Calculated properties

formula  space group  functional  result  experiment
MgTe  P-3m1  r2SCAN+rVV10  density 3.81 g/cm^3; E$_{compound}$ − E$_{competing}$ phases 66 meV per atom; energy of cohesion 3.12 eV/atom  MgTe (phase not stated): cohesive energy 571 kJ/mol (heats of formation); MgTe (wurtzite, P63mc): density 3.85 g/cm³
SrCaNi  Cmcm  BEEF-vdW  density 3.16 g/cm^3; Fermi-level density of states 0.72 per eV per atom  -